First-principles data

Task: estimate the r2SCAN result for the Siᵢ defect in MoC (P6̄m2, no. 187) (remark: not checked against measurements).
Answer: solution energy (against bulk Si) 4.50 eV

Task: estimate the HSE06-D3//r²SCAN+rVV10 result for OH on Si-H- and NH-terminated β-Si₃N₄(0001) (6.0 and 6.0 per nm², respectively) (coverage 0.67 per nm², intact) (remark: not checked against measurements; at best metastable, as a reacted form is lower in r2SCAN+rVV10; a bond of the surface opens).
Answer: adsorption energy (negative if bound) -1.17 eV

Q: What does r²SCAN+rVV10 give for the band of the antisymmetric Mo-N stretch of N bonded to two C and Mo (mixed with the symmetric N-C stretch of CH3 bonded to N; rock of CH3 bonded to N; one mode per cell) at the reacting site after the step O-Mo(NMe2)3* → O-MoH(NMe2)2* + MeN=CH2 (earlier: Mo(NMe2)4 binds at O-H and loses NMe2 as HNMe2) on α-cristobalite SiO2(101) with 4.9 single silanols per nm² (1.6 nm² cell) (remark: such values missed their lab check in r2SCAN+rVV10; the product may have lower forms)?
A: The harmonic wavenumber is 595 cm-1 and the harmonic wavenumber with D in place of H is 541 cm-1.

Task: estimate the HISS + one-dimensional multiphonon theory with HSE06 coupling result for the As_Al defect in AlN (net spin 0 μB at charge 0 and 1 μB at charge -1) (remark: one charge is never the lowest (negative U); the carrier changes its orbital on the way; from an extrapolated curve; depends on where the coupling is taken; such values missed their lab check badly, and real capture can be far faster).
Answer: direct multiphonon capture cross-section at 300 K (electron capture at charge 0) 5.7e-15 cm²

Q: What does r²SCAN+rVV10 give for the reaction Na-O + NH3 → Na-NH2 + H-O of one molecule with one Na-O bond in vitreous Na₂Si₂O₅ (lowest found in a search over such bonds) (remark: barely checked against measurements; a learned potential made the glass; probably about 0.2 eV too low, to judge by coupled cluster on molecules; the search is unsure in glasses with a metal; includes a lasting rearrangement of the glass)?
A: The transition-state energy (relative to the free gas and the empty glass) is 0.32 eV.

Q: What does RPBE ΔSCF on r²SCAN+rVV10 geometries give for an O atom (bonded to N, and to Ta of the surface) of intact adsorbed NO on adsorbate-free cubic-phase TaN(100) with structural distortion (coverage 0.65 per nm²) (remark: not checked against measurements; the thin slab distorts; the surface is metastable, as it has a lower form; the slab is probably too thin, so it may be 0.4 eV off; a bond of the surface opens)?
A: The core-level O 1s binding-energy shift (relative to O bonded to 2 H in gaseous H2O, after adding the adsorbate-free surface's work function) is -4.85 eV.

Q: What does LDA on r²SCAN+rVV10 geometries give for the W/o-Hf₀.₅Zr₀.₅O₂/W stack in short circuit ((001)-oriented Pca2_1 film, (110)-oriented metal) (8 cation planes thick, ordered alloy, bcc W strained to fit the film, abrupt single-domain model, polarization counted from cubic fluorite, with 1/2 O removed for each outermost cation at its top interface, polarized toward the top interface) (remark: not checked against measurements)?
A: The out-of-plane electric field in the film (negative if it opposes the polarization) is -1.7 MV/cm.

Task: estimate the ωB97M-V/SMD//B3LYP-D4 result for hydrolytic Si–N scission mediated by aqueous NH₃ in a Si(NH₂)F₂-N(SiH₃)₂ cluster representing silicon nitride (3 further explicit waters, etchant at 1 mol/L, associative path) (remark: this method missed its lab check; ωB97M-V's Si-N barriers are far below those from measured etch rates).
Answer: Gibbs energy barrier at 25 °C (largest rise from the reactants or any minimum reached first) 34.5 kJ/mol, log10 of the Eyring rate per bond in s⁻¹ (25 °C, 1 mol/L of etchant) 6.7 and log10 of the second-order Eyring rate constant per bond in L mol⁻¹ s⁻¹ (25 °C, dilute limit) 6.7

Task: estimate the r²SCAN+rVV10 result for antipolar orthorhombic ZrO₂ (space group Pbca) with substitutional scandium at 6.25% of cation sites, charge-compensating vacancies at 1.56% of O sites and uncompensated vacancies at another 3.12% of O sites (stress-free, one quasi-random Zr30Sc2O61 cell).
Answer: mean Bader charge of Sc 2.08 e, mean Bader charge of Zr 2.61 e and mean Bader charge of O -1.35 e

Q: What does RPBE//rev-vdW-DF2 give for the reaction MoO2(acac)2* → MoO(acac)2* + O* on Mo(321) precovered with 5.4 Si per nm² (1.67 nm² cell, acac: acetylacetonate)?
A: The activation barrier from the adsorbed reactant is 0.13 eV and the energy of the transition state relative to the gas-phase reactant is -1.10 eV.

Task: estimate the HSE06 result for the (Mg_Al + C_O) complex in α-Al₂O₃ (R3̄c, no. 167) (charge -1, spin 1, about C1 symmetry, nucleus: Al with 5 O at 1.85 to 2.00 Å and 1 C at 1.93 Å, 1.93 Å from the atom with the most spin) (remark: the isotropic part lacks core polarization).
Answer: principal ²⁷Al hyperfine value (smallest in size) 19.7 MHz, principal ²⁷Al hyperfine value (middle in size) 20.9 MHz and principal ²⁷Al hyperfine value (largest in size) 35.8 MHz

Q: What does r2SCAN give for HfO₂ (Pca2₁, no. 29) (polar orthorhombic structure, axes b < c < a, in shear on (001) along [100], other stresses relaxed)?
A: The volume change (at 1.4% shear strain) is 0.0 %, the volume change (at 3.5% shear strain) is 0.2 %, the volume change (at 5.2% shear strain) is 0.4 %, the volume change (at 6.1% shear strain) is 0.5 %, the volume change (at 7% shear strain) is 0.8 % and the volume change (at 7.4% shear strain) is 0.9 %.

Task: estimate the r²SCAN with half a core hole result for an O atom (neighbours Ga at 1.86 Å (which has 5 O), In at 2.09 Å (5 O), In at 2.19 Å (6 O)) in amorphous In-Ga oxide (In:Ga = 1:1) (defect-free, quenched sample 5, 1 eV broadening, energy scale calibrated to ZnO's measured peak) (remark: such values missed their lab check; a learned potential made the glass).
Answer: onset of the O K-edge absorption (where the cross-section reaches 0.25 Mb) 531.43 eV, centroid of the O K-edge absorption (over 528 to 548 eV) 538.80 eV, peak energy of the O K-edge absorption (1st of 2 peaks) 535.5 eV and peak energy of the O K-edge absorption (2nd of 2 peaks) 538.3 eV

Task: estimate the PBEsol result for migration of the Sc_Ga–v_Ga pair in GaAs (path: the lowest for long-range travel, charge -3) (remark: a rival form or path lies close; the same calculation in r2SCAN missed its lab check).
Answer: lowest principal value of the saddle's elastic dipole less the ground state's orientation average (positive if it expands the crystal) -5.4 eV, middle principal value of the saddle's elastic dipole less the ground state's orientation average (positive if it expands the crystal) 0.9 eV and highest principal value of the saddle's elastic dipole less the ground state's orientation average (positive if it expands the crystal) 3.1 eV

Task: estimate the DD-PBE0 on HSE06 geometries result for the (C_O + C_O) complex in monoclinic ZrO₂ (charge +1, spin 1/2, on the O site with 3 Zr at a mean 2.09 Å and the O site with 3 Zr at a mean 2.09 Å, about C1 symmetry, nucleus: Zr with 5 O at 2.09 to 2.20 Å and 2 C at 2.24 to 2.33 Å, 2.33 Å from the atom with the most spin) (remark: hardly checked against measurements for such a metal; the orbital term is left out, and may be large; the isotropic part lacks core polarization).
Answer: axial ⁹¹Zr hyperfine coupling b (A∥ = a + 2b) -16.4 MHz

Q: What does PBEsol on rescaled r²SCAN geometries give for an unsupported 1.91-nm-thick nanosheet with (001) faces, made of RhSi (Pnma, no. 62) (24 atomic layers, both faces Si-terminated and cut 0.93 Å above the next Rh layer) (remark: this method missed its lab check on elements' work functions)?
A: The work function is 4.76 eV.

Task: estimate the r2SCAN result for Te on C's site next to a vacancy of C in C (Fd-3m) (in the lowest form on its migration path) (remark: depends on the cell's size; this method missed its lab check).
Answer: relaxation volume (charge 0) 10.6 Å³

Task: estimate the ωB97X-D3(BJ) result for an intermediate of the gas-phase ligand exchange Hf(N(CH3)2)4 + AlCl3 → Hf(N(CH3)2)3Cl + Al(N(CH3)2)Cl2 (singlet, with both the old and the new bonds).
Answer: entropy at 298 K and 1 bar relative to the separated reactants -203.2 J/(mol K) and total Hirshfeld charge on the first reactant's atoms 0.18 e

Task: estimate the HSE06 result for the (F_O + Al_La) complex in hexagonal La₂O₃ (charge 0, spin 1/2, on the O site with 6 La at a mean 2.73 Å, about C1 symmetry, nucleus: O with 4 La at 2.33 to 2.39 Å, 2.39 Å from the atom with the most spin) (remark: the cell is far too small for this state).
Answer: principal ¹⁷O hyperfine value (smallest in size) 1.80 MHz, principal ¹⁷O hyperfine value (middle in size) 1.99 MHz, principal ¹⁷O hyperfine value (largest in size) -9.91 MHz and core-polarization part of the isotropic ¹⁷O hyperfine coupling 2.73 MHz

Q: What does ωB97X-D3(BJ) give for the homogeneous gas reaction in which GeCl₃CH₂CH₃ and Zn(C₂H₅)₂ swap ligands to yield GeCl₂(CH₂CH₃)₂ and Zn(C₂H₅)Cl?
A: The Ge-C distance (new bond in the first product) is 1.93 Å, the Ge-C Mayer bond order (new bond in the first product) is 1.04, the Hirshfeld charge on the Ge in the first product is 0.42 e, the Zn-Cl distance (new bond in the second product) is 2.11 Å, the Zn-Cl Mayer bond order (new bond in the second product) is 1.02 and the Hirshfeld charge on the Zn in the second product is 0.50 e.

Q: What does HSE06 give for Li on Zn's site next to W on In's site in InGaZnO4 (P2/m) (Ga and Zn ordered in rows, charge 0, spin 1, on the In site with 6 O at a mean 2.19 Å, about C1 symmetry, nucleus: In with 6 O at 2.15 to 2.25 Å, 3.3 Å from the atom with the most spin) (remark: sensitive to the k-mesh; the isotropic part lacks core polarization)?
A: The isotropic ¹¹⁵In hyperfine coupling a is 292 MHz and the axial ¹¹⁵In hyperfine coupling b (A∥ = a + 2b) is 3.09 MHz.

Q: What does LC-ωPBE-D3(BJ)/SMD//B3LYP-D4 give for the aqueous reaction of the OH⁻ ion with B(OH)₂-OSi(OH)₃ (a model cluster for borosilicate glass) that breaks the B–O bond (no further explicit waters, etchant at 1 mol/L, associative path) (remark: this method missed its lab check; with so few waters the barrier may be far off)?
A: The Gibbs energy barrier at 25 °C (largest rise from the reactants or any minimum reached first) is 59.9 kJ/mol and the log10 of the Eyring rate per bond in s⁻¹ (25 °C, 1 mol/L of etchant) is 2.3.

Task: estimate the LAK on r²SCAN geometries result for an O atom (bonded to 1 In and 3 Zn; 3.62 Å from the defect) at an O vacancy (charge 0; the missing O was bonded to 3 In and 1 Zn; nearest metals In at 1.7 Å, In at 2.2 Å, Zn at 2.3 Å, In at 2.7 Å and Zn at 3.4 Å) in indium zinc oxide (amorphous, 2 In per 1 Zn) (remark: such values missed their lab check; a learned potential made the glass; it may ionize in a larger cell).
Answer: quadrupole coupling C_Q of ¹⁷O 1.39 MHz

Q: What does r²SCAN+rVV10 in VASP give for GaMe3 adsorbed on Pt(111), with a quarter layer of O in fcc hollows (2×2) (coverage 0.94 per nm², intact) (remark: not checked against measurements; at best metastable, as a reacted form is lower in r2SCAN+rVV10)?
A: The adsorption energy (negative if bound) is -1.05 eV.

Q: What does HSE06-D3(BJ)//r²SCAN+rVV10 give for the etch step H(g) → H (on the site's neighbour Si), with the surface's Si-Si parted (the first reaction of H• near the Ge-Si back bond of (*Ge)(*Si)(*SiCl)GeCl) on Cl-terminated Si₀.₅Ge₀.₅(100)-(2×1) with one Cl per dimer atom (near the site: one Si that starts bonded to Si at 2.35, Si at 2.37, Si at 2.38 and Ge at 2.41 Å, 1.22 nm² cell) (remark: its k-points omit Γ, so the gap may be too wide; one random arrangement of the alloy; the saddle may be that of another motion)?
A: The calculated gap of the thin slab with its surface states (at the transition state) is 1.89 eV.

Q: What does r2SCAN give for interfacial Mg in the Cu(111)/TaN(111) coincidence cell (rocksalt TaN terminated by Ta) (one solute atom per 0.72 nm², matched at 13:9 surface cells, rotated by 13.9°, TaN strained by -2.3% and -2.3%) (remark: not checked against measurements; an idealized interface, with no sites tried inside the TaN; the partner has distorted; the conductor would break within itself first)?
A: The free-surface segregation energy from a substitutional site in bulk Cu (negative if bound) (solute on the Cu fracture surface) is -0.60 eV.

Q: What does HSE06 at r²SCAN's lattice give for the (Mg_Si + C_Si) complex in 4H-SiC (4H polytype, charge +1, Cs symmetry, local vibrational mode: the 2nd highest of 4) (remark: the ground state's spin is unsure; may lie within the host's longitudinal optical band)?
A: The harmonic wavenumber is 1010 cm-1.

Q: What does rev-vdW-DF2//r²SCAN+rVV10 give for the reaction Cl* + H* → HCl(g) (recombinative desorption) at two top atoms that face each other across a trough (In-Cl and N-H) on otherwise unpassivated InN(101̄0) surface (1.61 nm² cell) (remark: r2SCAN+rVV10 missed its lab check on barriers; no saddle was found)?
A: The activation barrier is 2.84 eV.

Task: estimate the HISS result for an N vacancy with added OH near the interface of Si3N4 on the polar faces of GaN (1.4 Å into the GaN from interface 1, the Ga face, (0001), of GaN against Si3N4) (remark: one site in one model; a metastable level in HSE06; the passivant doesn't stay bonded at the defect; includes a wider rearrangement of the stack; the same calculation in HSE06 missed its lab check).
Answer: transition level above valence band of GaN (+2/+1) 3.38 eV and transition level above valence band of GaN (+1/0) 1.26 eV

Q: What does HSE06 give for the (N_O + N_O) complex in rutile GeO₂ (charge 0, spin 1, about C2h symmetry, nucleus: Ge with 5 O at 1.88 to 1.89 Å and 1 N at 1.94 Å, 1.94 Å from the atom with the most spin, mean of 2 alike) (remark: the isotropic part lacks core polarization)?
A: The isotropic ⁷³Ge hyperfine coupling a is 7.50 MHz and the axial ⁷³Ge hyperfine coupling b (A∥ = a + 2b) is 0.22 MHz.

Q: What does ωB97X-D3(BJ) give for gaseous Mo(PH2)Cl3?
A: The dipole moment is 0.77 D.

Q: What does r²SCAN+rVV10//rev-vdW-DF2 give for O adlayer on the Rh(100) surface (1.16 nm² cell) (remark: the surface itself rearranges)?
A: The mean formation energy per adsorbate (5.2 per nm², against O2(g)) is -2.22 eV, the mean formation energy per adsorbate (7.7 per nm², against O2(g)) is -2.14 eV and the mean formation energy per adsorbate (10.3 per nm², against O2(g)) is -1.93 eV.